{"compound": "Ga₅In₂AlAs₈", "space_group": "I-4m2", "method": "DFT (PBEsol)", "V/N [A^3/atom]": 24.0}
{"compound": "Sn₂AuPd₂Ag", "space_group": "P-3m1", "method": "DFT (LDA)", "density of states N(E) averaged over approximately E_F ± 0.2 eV [states/eV per atom]": 0.280}
{"compound": "NaLiTaNbO6", "space_group": "R3", "method": "DFT (PBE)", "remark": "doubtful: it includes the strain energy of another functional's geometry", "ΔE_mix vs. R3 NaLiNb₂O₆ and R3 NaLiTa₂O₆ [meV atom⁻¹]": 2.129}
{"compound": "Al₂Cu₂Ti₃", "space_group": "I4mm", "method": "r2SCAN+rVV10", "density of states N(E) averaged over approximately E_F ± 0.4 eV [states/eV per atom]": 0.640}
{"compound": "Mg₃Sb₂P₄", "space_group": "P-43m", "method": "WC", "density of states N(E) averaged over approximately E_F ± 0.4 eV [states/eV per atom]": 0.246}
{"compound": "AlBAs₂", "space_group": "P-4m2", "system": "V_{B}⁰, 32 atoms per supercell", "method": "HSEsol", "remark": "doubtful: the k-mesh, or the interpolation on it, may be too coarse", "net spin magnetic moment per cell [Bohr magnetons]": 0.000, "highest spin magnetic moment among all atomic sites [Bohr magnetons]": 0.000}
{"compound": "yttrium oxytelluride (Y₂O₂Te)", "space_group": "I4/mmm", "method": "DFT (PBEsol)", "static k value": 22.3}
{"compound": "B2TaNbO8", "space_group": "I-4m2", "method": "HSE06@PBE", "calculated largest gap near E_F [eV]": 4.984, "calculated ε(lowest unoccupied) − ε(highest occupied) [eV]": 4.984}